Calculated properties

TM gives a Sn_Mg center in trigonal SrMgCu2Si2 (space group P-3m1, trigonal) (site fraction 1/4) a D(E) averaged from about 0.4 eV below to about 0.4 eV above EF of 0.418 states/eV per atom.
HSEsol gives Ti3HfCN3 (space group Amm2) a D(E) averaged from about 0.4 eV below to about 0.4 eV above EF of 0.286 states/eV per atom.
HISS gives a Mn_Ge center (site 1 of 2) in trigonal Pd2Ge (space group P31m, trigonal) (site fraction 1/9) a D(E) averaged from about 0.4 eV below to about 0.4 eV above EF of 0.206 states/eV per atom, a spin polarization near EF of 3.34 %, a total magnetic moment per cell of 5.053 Bohr magnetons and a maximum local spin moment of 4.511 Bohr magnetons.
r²SCAN+SOC gives a neutral Ti vacancy (site 3 of 4) in Ti3Se5 (space group P-1) (32-atom cell) a D(E) averaged from about 0.4 eV below to about 0.4 eV above EF of 0.520 states/eV per atom.
GGA-PBEsol predicts that a Pt_Ir center in monoclinic MgIrP (space group P21/c, monoclinic) (x_Pt = 25%) has a D(E) averaged from about 0.4 eV below to about 0.4 eV above EF of 0.258 states/eV per atom.
optB88-vdW predicts that monoclinic Nb6CP2 (space group C2/m, monoclinic) has a D(E) averaged from about 0.4 eV below to about 0.4 eV above EF of 0.473 states/eV per atom.
LDA gives a Nb_i^{×} center in monoclinic NiNb2S6 (space group C2/m, monoclinic) (27-atom supercell) a D(E) averaged from about 0.4 eV below to about 0.4 eV above EF of 0.332 states/eV per atom.
r²SCAN predicts that a Mn_Mo center (site 1 of 2) in rhombohedral Mo2GaC (space group R3m, rhombohedral) (x_Mn = 7.14%) has a D(E) averaged from about 0.4 eV below to about 0.4 eV above EF of 0.474 states/eV per atom, a spin polarization near EF of -3.69 %, a total magnetic moment per cell of 3.249 Bohr magnetons and a maximum local spin moment of 3.002 Bohr magnetons.
HSEsol predicts that orthorhombic WMoIrRh (space group Pmmm, orthorhombic) has a D(E) averaged from about 0.4 eV below to about 0.4 eV above EF of 0.387 states/eV per atom.
r²SCAN+rVV10 predicts that a Mn_Pd center in tetragonal PdAuIn2 (space group P4/mmm, tetragonal) (site fraction 1/8) has a D(E) averaged from about 0.4 eV below to about 0.4 eV above EF of 0.282 states/eV per atom, a spin polarization near EF of -10.12 %, a total magnetic moment per cell of 3.608 Bohr magnetons and a maximum local spin moment of 3.919 Bohr magnetons.
HISS gives a W_Sc center (5-fold site) in monoclinic Sc8Ru2Al (space group Cm, monoclinic) (site fraction 1/24) a D(E) averaged from about 0.4 eV below to about 0.4 eV above EF of 0.508 states/eV per atom.
HSE12s gives tetragonal MgZr9In2 (space group P4/mmm, tetragonal) a D(E) averaged from about 0.4 eV below to about 0.4 eV above EF of 0.790 states/eV per atom.
GGA-PBEsol predicts that cubic HfZrFe4 (space group F-43m, cubic) has a D(E) averaged from about 0.4 eV below to about 0.4 eV above EF of 0.916 states/eV per atom, a spin polarization near EF of -14.63 % and a maximum local spin moment of 1.752 Bohr magnetons.
r²SCAN+rVV10 gives a Pb_Mg center (13-fold site) in hexagonal Mg2Ga (space group P-62m, hexagonal) (site fraction 1/18) (remark: doubtful) a D(E) averaged from about 0.4 eV below to about 0.4 eV above EF of 0.310 states/eV per atom.
r²SCAN gives a Va_Sr^{×} center in hexagonal SrZn3Ga2 (space group P6/mmm, hexagonal) (36-atom supercell) a D(E) averaged from about 0.4 eV below to about 0.4 eV above EF of 0.311 states/eV per atom.
GGA-PBEsol predicts that cubic Ca2ScCuO6 (space group Fm-3m, cubic) has a D(E) averaged from about 0.4 eV below to about 0.4 eV above EF of 0.466 states/eV per atom and a highest Γ-point phonon frequency of the simulation cell of 763.4 cm⁻¹.
HSEsol predicts that a Se_O center in orthorhombic Hf2O (space group Pnnm, orthorhombic) (site fraction 1/8) has a D(E) averaged from about 0.4 eV below to about 0.4 eV above EF of 0.241 states/eV per atom.
GGA-PBEsol gives a Ge_Si^{×} center (site 1 of 6) in trigonal SnSi3C2Ge2 (space group P3m1, trigonal) (48-atom supercell) a D(E) averaged from about 0.4 eV below to about 0.4 eV above EF of 0.145 states/eV per atom.
optPBE-vdW predicts that a Ga_Ir^{×} center (site 2 of 3) in tetragonal Y2Ir4GaGe3 (space group P-4m2, tetragonal) (30-atom supercell) has a D(E) averaged from about 0.4 eV below to about 0.4 eV above EF of 0.542 states/eV per atom.
GGA-PBEsol gives triclinic Y2P2TeSe (space group P-1, triclinic) a D(E) averaged from about 0.4 eV below to about 0.4 eV above EF of 0.231 states/eV per atom and an E_mix (ref. YPSe and YPTe, both P21/m) of 32.19 meV/atom.
r²SCAN+SOC predicts that tetragonal BaCuTe2 (space group P4/nmm, tetragonal) has a D(E) averaged from about 0.4 eV below to about 0.4 eV above EF of 0.281 states/eV per atom.
LDA gives rhombohedral Zn6InGa8 (space group R-3, rhombohedral) (remark: doubtful) a D(E) averaged from about 0.4 eV below to about 0.4 eV above EF of 0.354 states/eV per atom.
r²SCAN+rVV10 gives tetragonal ScRhPtSn (space group I-4m2, tetragonal) a D(E) averaged from about 0.4 eV below to about 0.4 eV above EF of 0.421 states/eV per atom.
LDA gives triclinic Ca3Ti5SbO12 (space group P1, triclinic) (dopants far apart) a D(E) averaged from about 0.4 eV below to about 0.4 eV above EF of 0.399 states/eV per atom.